Calculated properties

[r²SCAN+rVV10] LiSCN (lithium rhodanide) in No. 62: calculated lowest direct bandgap = 4.16 eV
[HSE] K2Na2SrP2 in No. 166: calculated lowest direct bandgap = 1.60 eV
[HSE06+D3] K2O (dipotassium oxide) in No. 194: calculated lowest direct bandgap = 4.30 eV, crystallographic density Dx = 2.93 g cm⁻³; vs experiment: K2O (phase not stated): density = 2.32 g/cm³ (293 K, cubic)
[HSE] Cs2TeI4 in No. 123: calculated lowest direct bandgap = 1.98 eV
[HSE] Li3IrH4 in No. 63: calculated lowest direct bandgap = 0.72 eV
[HSE] Pb3Sb2Te6 in No. 166: calculated lowest direct bandgap = 0.71 eV
[PBE0] In2AsP3O12 in No. 173: calculated lowest direct bandgap = 6.27 eV, crystallographic density Dx = 4.02 g cm⁻³
[HSE] LiAgTe in No. 62: calculated lowest direct bandgap = 1.36 eV
[r²SCAN] KTl2GaF6 in No. 225: calculated lowest direct bandgap = 5.05 eV
[HSE] Li2CdI4 in No. 121: calculated lowest direct bandgap = 3.95 eV
[HSE] PbSn2Cl6 in No. 62: calculated lowest direct bandgap = 4.22 eV
[HSE] Cs2PtP2 in No. 63: calculated lowest direct bandgap = 1.71 eV
[HSE] Nd2TiS5 in Pbam (remark: 4f levels left out): calculated lowest direct bandgap = 0.35 eV
[HSE] AgAsOF4 in No. 82: calculated lowest direct bandgap = 3.84 eV
[HSE] ScSnCl4F in C2: calculated lowest direct bandgap = 4.04 eV
[r²SCAN+rVV10] RbNaBr2 in Fd-3m: calculated lowest direct bandgap = 4.74 eV